Simulation summary

DFT (PBEsol) predicts that V_{O}⁰ (site 2 of 3) in Sr₃OsO₆ in P1̄ (30-atom cell, from the pure elements) has an energy of formation of 3.22 eV.

MACE-MPA-0 (machine-learned potential) predicts that Se_{S}⁰ (next to 2 Cd and 2 Mg) in MgCdSSe in Cm (36-atom cell, from the pure elements) has an energy of formation of 0.17 eV.

DFT (r2SCAN) predicts that V_{Pt}⁰ (site 1 of 2) in MnRhPt₆ in I4/mmm (32-atom cell, from the pure elements) (remark: doubtful) has an energy of formation of 1.28 eV.

MS1 predicts that Liᵢ⁰ in CdHg₂Te₃ in P3m1 (36-atom cell, from the pure elements) (remark: doubtful: it includes the strain energy of another functional's geometry) has an energy of formation of -0.78 eV.

DFT (PBEsol) gives a neutral Pt-on-S antisite (site 2 of 8) in PtTiNb2S8 in P3m1 (36-atom cell, from the pure elements) (remark: doubtful: it includes the strain energy of another functional's geometry) an energy of formation of 2.49 eV.

DFT-LDA predicts that Co_{Al}⁰ (11-fold site) in TiCoAl₅ in P4/mmm (28-atom cell, from the pure elements) (remark: doubtful: it includes the strain energy of another functional's geometry) has an energy of formation of 0.67 eV.

r2SCAN+rVV10 predicts that Coᵢ⁰ in Co₂BiO₆ in P3̄1m (27-atom cell, from the pure elements) has an energy of formation of -2.10 eV.

DFT (PBEsol) gives V_{Ni}⁰ in ScNiF₅ in C2/c (28-atom cell, from the pure elements) (remark: not the ground state; doubtful: the run may have ended in a false, metastable or unconverged electronic or spin state) an energy of formation of 3.44 eV.

hybrid DFT (HSE06) predicts that V_{Ge}⁰ (site 3 of 4) in SnSi₅C₂Ge₄ in P3m1 (36-atom cell, from the pure elements) (remark: doubtful: it includes the strain energy of another functional's geometry) has an energy of formation of 2.68 eV.

r2SCAN+SOC predicts that a neutral Ca-on-Pt antisite (8-fold site) in Ca4Pt3Ag in R-3m (32-atom cell, from the pure elements) (remark: doubtful: it includes the strain energy of another functional's geometry) has an energy of formation of 2.15 eV.

DFT (PBEsol) gives a neutral Ag vacancy in K4AgAuP2 in C2/m (32-atom cell, from the pure elements) an energy of formation of 1.32 eV.

SevenNet-l3i5 (machine-learned potential) predicts that a neutral Ir-on-Te antisite in Zr6IrTe2 in P31m (27-atom cell, from the pure elements) has an energy of formation of 0.08 eV.

r2SCAN+D3(BJ)-ATM predicts that Cuᵢ⁰ in Mg₂Zn₄S₅Se in Cm (36-atom cell, from the pure elements) has an energy of formation of 3.11 eV.

DFT (PBEsol) predicts that V_{Ga}⁰ (site 3 of 3) in Sc₂In₃Ga₃N₈ in Cm (32-atom cell, from the pure elements) (remark: doubtful: the cell, or its vacuum, may be too small for this result) has an energy of formation of 6.36 eV.

DFT (PBEsol) predicts that V_{Hf}⁰ in HfGaAl₂ in I4/mmm (36-atom cell, from the pure elements) has an energy of formation of 3.01 eV.

SevenNet-l3i5 (machine-learned potential) gives V_{Sr}⁰ in Sr₂Au₆Zn₃ in R3̄c (44-atom cell, from the pure elements) an energy of formation of 2.93 eV.